First-principles data

Q: What does r2SCAN on r2SCAN+rVV10 geometries give for a surface Ru atom (bonded to H and 9 Ru, and to S of the adsorbate; 1.2 Å below the adsorbate-free surface's top heavy atom) beside reacted PhSH (split into C6H5S (on O and Ru) and H (on Ru)) on Ru(0001)-(2×2) with 0.25 ML of O in hcp sites (coverage = 0.99/nm2) (remark: other products may be lower)?
A: The Bader charge of Ru (ground state) is 0.16 e and the Bader charge of Ru (with the core hole, counting its charge) is -0.16 e.